Calculated properties

DFT-r2SCAN gives Ge2Si4C (Cm) a density of states N(E) averaged over approximately EF ± 0.4 eV of 0.052 states/eV per atom. SCAN predicts that substitutional Br on the Se site in pyrite-type PdSe2 (1 out of 16) has a density of states N(E) averaged over approximately EF ± 0.4 eV of 0.531 states/eV per atom. DFT-PBEsol gives a neutral vacant N site (next to 2 Nb and 4 Zr) in ZrNbN2 (Pmma) (simulation box of 32 atoms) a density of states N(E) averaged over approximately EF ± 0.4 eV of 0.406 states/eV per atom. DFT-PBE predicts that Mo substituting for Zr in ZrSi2 (C2/c) (1 in 10) has a density of states N(E) averaged over approximately EF ± 0.4 eV of 0.332 states/eV per atom. DFT-PBE gives BaPbSO6 (F-43m) (remark: doubtful: the average over energy may be far from the value at the Fermi level itself, and can even change the other way) a density of states N(E) averaged over approximately EF ± 0.4 eV of 0.800 states/eV per atom. DFT (LDA) gives a 2D form of HfZrV2S3Se5 a density of states N(E) averaged over approximately EF ± 0.4 eV of 0.508 states/eV per atom, a near-EF spin polarization of 12.94 % and a largest atomic spin magnetic moment of 0.508 Bohr magnetons. PW91 predicts that LaCo2Ge (R-3m) has a density of states N(E) averaged over approximately EF ± 0.4 eV of 0.941 states/eV per atom. DFT-r2SCAN predicts that substitutional Ti on the Mo site (site 1 of 2) in δ-MoN (P63mc) (1 out of 16) (remark: doubtful: the cells may differ in a second way, such as a distortion that only some of them made, so their differences needn't come from the stated change) has a density of states N(E) averaged over approximately EF ± 0.4 eV of 0.379 states/eV per atom. DFT-PBEsol gives a neutral vacant Zn site in β1-NiZn (P4/mmm) (simulation box of 32 atoms) a density of states N(E) averaged over approximately EF ± 0.4 eV of 0.407 states/eV per atom. r2SCAN+D3(BJ)+SOC gives WZrTe4 (Pmn21) a density of states N(E) averaged over approximately EF ± 0.4 eV of 0.484 states/eV per atom. WC gives substitutional O on the N site (next to 2 Hf and 4 Zr) in Hf4ZrN5 (I4/mmm) (20% O doping) a density of states N(E) averaged over approximately EF ± 0.4 eV of 0.328 states/eV per atom. DFT-PBEsol gives ZrAl3-type Pd3Tl a density of states N(E) averaged over approximately EF ± 0.4 eV of 0.447 states/eV per atom. PW91 predicts that a neutral vacant Ru site in rutile-type RuO2 (simulation box of 24 atoms) has a density of states N(E) averaged over approximately EF ± 0.4 eV of 0.542 states/eV per atom. DFT (LDA) predicts that VSSe (P63mc) has a density of states N(E) averaged over approximately EF ± 0.4 eV of 0.646 states/eV per atom. DFT-PBEsol gives substitutional Zr on the Hf site in Hf2SiAs3 (P-4m2) (12.5% Zr doping) a density of states N(E) averaged over approximately EF ± 0.4 eV of 0.291 states/eV per atom. DFT-PBEsol gives Zr3Ti2Si3 (P63/mcm) a density of states N(E) averaged over approximately EF ± 0.4 eV of 0.579 states/eV per atom. DFT-PBEsol predicts that substitutional Ag on the Fe site in TiFe (Pm-3m) (1 out of 16) has a density of states N(E) averaged over approximately EF ± 0.4 eV of 0.546 states/eV per atom. SCAN gives WMoCuAl5 (P4/mmm) a density of states N(E) averaged over approximately EF ± 0.4 eV of 0.108 states/eV per atom. DFT-PBE gives a neutral vacant O site (next to 2 Ir) in WIrO6 (P4/mmm) (simulation box of 32 atoms) a density of states N(E) averaged over approximately EF ± 0.4 eV of 0.510 states/eV per atom. DFT (LDA) gives MoGeSi (I4mm) a density of states N(E) averaged over approximately EF ± 0.4 eV of 0.182 states/eV per atom. DFT-PBE predicts that H substituting for N in rock-salt HfN (Fm-3m) (1 in 16) has a density of states N(E) averaged over approximately EF ± 0.4 eV of 0.291 states/eV per atom. DFT-r2SCAN predicts that Nb substituting for Zr (site 2 of 2) in HfZrH4 (Imma) (1 in 4) has a density of states N(E) averaged over approximately EF ± 0.4 eV of 0.267 states/eV per atom. DFT-PBE gives substitutional Sn on the Ti site (next to 4 C and 2 N) in Ti2CN (P4/mmm) (1 out of 16) a density of states N(E) averaged over approximately EF ± 0.4 eV of 0.311 states/eV per atom. r2SCAN+rVV10 gives substitutional As on the Te site in Ti3Se4Te2 (P-3m1) (1 out of 8) a density of states N(E) averaged over approximately EF ± 0.4 eV of 0.346 states/eV per atom. DFT-r2SCAN gives LuB6 (Pm-3m) a density of states N(E) averaged over approximately EF ± 0.4 eV of 0.114 states/eV per atom. optB88-vdW gives a neutral vacant Sn site in TiSn2Se6 (R-3) (simulation box of 36 atoms) a density of states N(E) averaged over approximately EF ± 0.4 eV of 0.557 states/eV per atom. DFT-r2SCAN predicts that Hf3NbC4 (R-3m) has a density of states N(E) averaged over approximately EF ± 0.4 eV of 0.211 states/eV per atom. DFT-PBE gives Ti3Mo3C2N4 (P3m1) a density of states N(E) averaged over approximately EF ± 0.4 eV of 0.431 states/eV per atom. PBE+D4 gives CaN2 (I4/mmm) a density of states N(E) averaged over approximately EF ± 0.4 eV of 0.461 states/eV per atom. DFT-PBEsol predicts that substitutional Ni on the Ag site in LiPd4AgAl2 (R-3m) (1 out of 4) has a density of states N(E) averaged over approximately EF ± 0.4 eV of 0.421 states/eV per atom. DFT-PBEsol gives TaNb2N3 (P-6m2) a density of states N(E) averaged over approximately EF ± 0.4 eV of 0.108 states/eV per atom. DFT-PBE gives Fe substituting for Mo in a sheet of TaMoS4 (16.7% Fe) (remark: doubtful) a density of states N(E) averaged over approximately EF ± 0.4 eV of 0.343 states/eV per atom.